SrNb2 [Cmcm] by DFT-r2SCAN => ΔH_f 0.1 eV/atom
Ba2NO3Re [Immm] by DFT-r2SCAN => volume per atom 15 Å^3/atom